First-principles data

When the reaction CCCCC* → CCC* + C2* on Ru(0001) is calculated with optB88-vdW//rev-vdW-DF2 (remark: not checked against measurements), the reaction energy (each species adsorbed separately) is -0.14 eV.

When the reaction O-H* + Hf(NEtMe)4 → O-Hf(NEtMe)3* + HNEtMe (Hf(NEtMe)4 = tetrakis(ethylmethylamido)hafnium) at a full inhibitor layer of acetic acid (bound by AcOH + OH* → C2H3O2* + H2O; 3.4 per nm²) on a-SiO<sub>2</sub> (4.1 OH/nm²) (surface cell area 1.45 nm²) is calculated with optB88-vdW//r2SCAN+rVV10 (remark: not checked against measurements; one patch of a glass that a learned potential made; the slab has a lower form), the reaction energy (from the separated reactants to the adsorbed products) is -1.40 eV and the reaction energy (from the separated reactants to the separated products) is -1.24 eV.

When NH<sub>2</sub>NH* → NH<sub>2</sub>* + NH* on Mo(321) is calculated with r2SCAN+rVV10//rev-vdW-DF2 (remark: not checked against measurements), the reaction energy (each species adsorbed separately) is -2.96 eV.

We ran optB88-vdW//rev-vdW-DF2 on Ta(NH)Cl<sub>2</sub>* → Ta(HCl)NCl* on the N-terminated ε-TaN(10-11) surface (remark: this method puts whole depositions too far uphill) and found that its reaction energy (each species adsorbed separately) is 2.41 eV.